DFT results

Task: estimate the DFT-PBEsol result for Zn2SnMgO4 (#111) (under uniaxial strain of +1.6% in the [001] direction).
Answer: harmonic mean of the directional hole effective masses 1.530 mₑ, E(ε) − E(0) 0.524 meV/atom and uniaxial normal stress (compression negative) 0.893 GPa

Task: estimate the r2SCAN+rVV10 result for ordered LiCl0.8Br0.2 (#139) (under an applied pressure of 16 GPa).
Answer: harmonic mean of the directional hole effective masses 0.754 mₑ